Sn7Si9 (R3m) by SevenNet-l3i5 (machine-learned potential) => shear modulus (VRH average) 25.04 GPa, modulus of elasticity (Hill average) 65.05 GPa, C11 88.72 GPa, C12 35.53 GPa, C13 34.56 GPa, C33 98.26 GPa